Simulation summary

At the DFT-r2SCAN level, monoclinic intermetallic MnCoNiAu<sub>6</sub> in Cm shows a density of 15.69 g/cm3, a mean nearest-neighbour distance of 2.702 Å, a lattice parameter a of 8.833 Å, a lattice parameter b of 4.036 Å, a c of 8.453 Å and a lattice parameter β (conventional cell) of 107.9 °.
At the DFT-HSE06 level, cubic CsYbBr<sub>3</sub> (cesium ytterbium bromide) in Pm-3m shows a density of 4.913 g/cm3.
According to rVV10, triclinic C<sub>22</sub>H<sub>12</sub>Se<sub>2</sub> in P1 has a density of 1.866 g/cm3, a mean nearest-neighbour distance of 1.221 Å, a lattice parameter a of 6.251 Å, a lattice parameter b of 7.789 Å, a c of 16.03 Å and a ⟨d<sub>NN</sub>⟩ (Se site, 2-fold coordination) of 1.913 Å.
At the DFT-PBEsol level, Sr2HfPbO6 in R3 shows a density of 7.737 g/cm3, a mean nearest-neighbour distance of 2.158 Å, a lattice parameter a of 5.864 Å and a ⟨d<sub>NN</sub>⟩ (Hf site, 6-fold coordination) of 2.068 Å.
At the DFT-HSE06 level, orthorhombic Zn<sub>2</sub>AsN<sub>3</sub> in Cmc2<sub>1</sub> shows a density of 5.921 g/cm3, a mean nearest-neighbour distance of 1.859 Å, a lattice parameter a of 9.636 Å, a lattice parameter b of 5.596 Å, a c of 5.153 Å and a ⟨d<sub>NN</sub>⟩ (Zn site, 4-fold coordination) of 2.047 Å.
At the DFT-PBEsol level, cubic BaSrNiVO<sub>6</sub> in F-43m shows a density of 6.263 g/cm3, a mean nearest-neighbour distance of 2.062 Å, a lattice parameter a of 7.701 Å and a ⟨d<sub>NN</sub>⟩ (Ni site, 6-fold coordination) of 1.963 Å.
According to r2SCAN+rVV10, CrPSe4 in C2/m has a density of 5.153 g/cm3, a mean nearest-neighbour distance of 2.452 Å, a lattice parameter a of 12.27 Å, a lattice parameter b of 3.426 Å, a c of 6.207 Å and a lattice parameter β (conventional cell) of 99.89 °.
According to DFT-HSE06, trigonal TlAlW<sub>2</sub>O<sub>8</sub> (thallium aluminum tungsten oxide) in P-3m1 has a density of 5.819 g/cm3, a mean nearest-neighbour distance of 1.891 Å, a lattice parameter a of 5.585 Å, a c of 7.680 Å and a ⟨d<sub>NN</sub>⟩ (Tl site, 20-fold coordination) of 3.467 Å.
According to DFT-r2SCAN, monoclinic Ba<sub>2</sub>AgB<sub>2</sub>S<sub>6</sub> in C2/m has a density of 3.857 g/cm3, a mean nearest-neighbour distance of 2.119 Å, a lattice parameter a of 11.92 Å, a lattice parameter b of 6.314 Å, a c of 7.411 Å and a lattice parameter β (conventional cell) of 112.9 °.
At the DFT-r2SCAN level, Ge3Sn2S2Te3 in R3m shows a density of 5.560 g/cm3, a mean nearest-neighbour distance of 2.787 Å, a lattice parameter a of 4.136 Å, a c of 54.57 Å and a ⟨d<sub>NN</sub>⟩ (Ge site, 6-fold coordination) of 2.943 Å.
At the DFT-r2SCAN level, rhombohedral VFe<sub>4</sub>AlSi<sub>2</sub> (vanadium iron aluminum silicide) in R3m (R3m-type order, 50% pairs of dissimilar atoms) shows a density of 6.926 g/cm3 and a mean nearest-neighbour distance of 2.376 Å.
According to DFT-PBEsol, orthorhombic TiSiO<sub>4</sub> in Cmmm has a density of 4.249 g/cm3, a mean nearest-neighbour distance of 1.826 Å, a lattice parameter a of 6.239 Å, a lattice parameter b of 6.294 Å, a c of 2.785 Å and a ⟨d<sub>NN</sub>⟩ (Ti site, 6-fold coordination) of 1.939 Å.
According to DFT-r2SCAN, trigonal Mo<sub>2</sub>WSi<sub>3</sub>C<sub>6</sub> in P3m1 has a density of 6.390 g/cm3, a mean nearest-neighbour distance of 1.934 Å, a lattice parameter a of 3.117 Å, a c of 16.44 Å and a ⟨d<sub>NN</sub>⟩ (Mo site, 4-fold coordination) of 2.035 Å.
According to DFT-PBEsol, rhombohedral CdCr<sub>2</sub>TiO<sub>6</sub> (cadmium chromium titanium oxide) in R3 has a density of 5.768 g/cm3, a mean nearest-neighbour distance of 1.955 Å, a lattice parameter a of 5.124 Å, a c of 13.69 Å and a ⟨d<sub>NN</sub>⟩ (Ti site, 6-fold coordination) of 1.984 Å.
Measurements on unstrained GaTe (monoclinic, C2/m) find a density of 5.44 g/cm³. According to DFT-r2SCAN, rock-salt GaTe (-0.5% strain applied along the [110] axis) has a density of 6.524 g/cm3, a mean nearest-neighbour distance of 2.925 Å, a min. Ga–1NN distance of 2.925 Å, a maximum first-shell Ga–neighbour separation r<sub>max</sub> of 2.935 Å and an average transverse strain of 0.158 %.
According to DFT-PBEsol, EuGaSi in P63/mmc has a density of 6.629 g/cm3, a mean nearest-neighbour distance of 2.631 Å, a lattice parameter a of 4.123 Å, a c of 17.00 Å and a ⟨d<sub>NN</sub>⟩ (Si site, 3-fold coordination) of 2.398 Å.